1. Cs2CaRuH6 (P-3m1, trigonal): r2SCAN n-type DOS effective mass 0.61 m_0, effective density of states for electrons at T = 300 K 1.2e+19 cm^-3, energy distance from the lowest conduction band to the next 1.27 eV, hole effective mass 6.6 m_0, effective hole mass for density of states calculations 9.6 m_0, effective density of states in the valence band at 300 K 7.5e+20 cm^-3
2. Ti2Ni2SnSb (R3m, rhombohedral): r2SCAN Im ε_inter at ħω = 0.5 eV 3.6, Im ε_inter at ħω = 0.75 eV 3.4, Im ε_inter at ħω = 1 eV 2.2, Im ε_inter at ħω = 1.25 eV 2.3, Im ε_inter at ħω = 1.5 eV 13, Im ε_inter at ħω = 2 eV 21
3. TlLa2NiO6 (P2_1/c, monoclinic): r2SCAN+U principal EFG component V_zz at the Tl site -21.5 ×10²¹ V/m², η of the EFG at Tl 0.23, principal EFG component V_zz at the La site -12.7 ×10²¹ V/m², η of the EFG at La 0.56, magnitude of the La quadrupole coupling constant 63.4 MHz, frequency of the uppermost La NQR line 13.1 MHz
4. TlFe3Te3 (P2_1/m, monoclinic): r2SCAN average Bader volume of Tl 30.4 Å³, average Bader volume of Fe 12.1 Å³, average Bader volume of Te 34.5 Å³
5. Y2Ru3Ge (R-3m, rhombohedral): r2SCAN unscreened Drude ħω_p 3.68 eV, lowest principal unscreened plasma frequency 3.55 eV, lowest volume plasmon energy E_p 15.41 eV, LSPR quality factor −ε′/ε″ (λ = 633 nm) 0.39, solar absorptance of an opaque sample 36 %, visible light transmission (VLT) through a 10 nm film 24 %
6. Y5AlS4 (I4/m): r2SCAN small-sphere absorption in water over the 400–700 nm range 26 μm²/μm³, small-sphere absorption in water over the 700–1350 nm range 10 μm²/μm³
7. Sr2CuAuSb2 (P-6m2, hexagonal): r2SCAN+rVV10 Im ε_inter at ħω = 3 eV 9.8, Im ε_inter at ħω = 5 eV 5.5
8. MnF2·2H2O (C2/m, monoclinic): r2SCAN+U+rVV10 shifted to the HSE06 gap principal refractive index at 589 nm (axis inclined 36° to c) 1.45, refractive index along the b axis at 589 nm 1.50, index of refraction at 589 nm along a principal axis tilted 48° from a 1.51
9. PtSnSb (P2/m, monoclinic): r2SCAN worst-axis resistivity scaling figure of merit ρ_0 × λ 18.1 ×10⁻¹⁶ Ω m²
10. KLaTeSe (R3m, rhombohedral): r2SCAN+rVV10 energy separation ΔE to the next valence band 0.00 eV
11. MgGaAlGe (R3m): r2SCAN Im ε_inter at ħω = 0.5 eV 0.27, Im ε_inter at ħω = 0.75 eV 0.21, Im ε_inter at ħω = 1 eV 2.5, Im ε_inter at ħω = 1.25 eV 6.0, Im ε_inter at ħω = 1.5 eV 24, Im ε_inter at ħω = 2 eV 19
12. CuSc6Se3S2 (C2/m): r2SCAN Im ε_inter at ħω = 0.5 eV 37, Im ε_inter at ħω = 0.75 eV 35, Im ε_inter at ħω = 1 eV 28, Im ε_inter at ħω = 1.25 eV 21, Im ε_inter at ħω = 1.5 eV 14, Im ε_inter at ħω = 2 eV 7.9
13. CaIr2Zn3 (Cmcm, orthorhombic): r2SCAN unscreened Drude ħω_p 4.04 eV, lowest principal unscreened plasma frequency 2.86 eV, lowest volume plasmon energy E_p 13.48 eV, LSPR quality factor −ε′/ε″ (λ = 633 nm) 0.06, solar absorptance of an opaque sample 43 %, visible light transmission (VLT) through a 10 nm film 36 %
14. Y2Rh3AuGe4 (P-4m2, tetragonal): r2SCAN Y 4d electron count per atom (filled states) 2.0, occupied Y 4d band center relative to the Fermi level -2.54 eV, Rh 4d electron count per atom (filled states) 8.4, occupied Rh 4d band center relative to the Fermi level -2.83 eV, Au 5d electron count per atom (filled states) 9.5, occupied Au 5d band center relative to the Fermi level -5.59 eV
15. Ce4CBr2Cl3 (C2/m, monoclinic): HSE06 maximum absolute local magnetic moment on Ce (atomic-sphere integration) 1.02 μ_B
16. SrCaAu2 (Amm2, orthorhombic): r2SCAN real part of the relative permittivity at 633 nm -5.2, imaginary part of the relative permittivity at 633 nm 6.5
17. C9H6N2O5 (P-1, triclinic): r2SCAN+rVV10 average Bader volume of C 7.7 Å³, average Bader volume of H 4.9 Å³, average Bader volume of O 16.7 Å³, average Bader volume of N 12.9 Å³
18. Hf5Fe4Pd (P4/mmm, tetragonal): r2SCAN net magnetization 0.0 Bohr magnetons per atom
19. Ti2PtCu2AuZn2 (P-4m2): r2SCAN reflectivity (450 nm) 40 %, reflectivity (550 nm) 48 %, reflectivity (633 nm) 52 %, reflectivity (650 nm) 52 %
20. HfNb2Al (P4/mmm, tetragonal): r2SCAN (remark: elastically unstable) elastic stiffness constant C11 153 GPa, elastic stiffness constant C12 191 GPa, elastic stiffness constant C13 94.5 GPa, elastic stiffness constant C33 243 GPa, elastic stiffness constant C44 63.7 GPa, elastic stiffness constant C66 122 GPa
21. BaLaAgO3 (P2_1/m, monoclinic): r2SCAN shifted to the HSE06 gap index of refraction at 589 nm for light polarized perpendicular to the ab-plane 2.03, refractive index along the b axis at 589 nm 2.09, refractive index along the a axis at 589 nm 2.10
22. ErV2Ga4 (I4/mmm, tetragonal): r2SCAN E_f -0.5 eV per atom
23. Ta2Te2Se (C2/m, monoclinic): r2SCAN+rVV10 (remark: metallic, and in good metals electrons carry most of the heat) K/μ 1.53, longitudinal sound velocity 3.07 km/s, transverse acoustic velocity 1.82 km/s, average sound velocity 2.01 km/s, θ_D 205 K, lower limit of lattice thermal conductivity 0.44 W/(m·K)
24. RbK2InCl4 (P2/m, monoclinic): r2SCAN+rVV10 volume per atom 32 Å³ per atom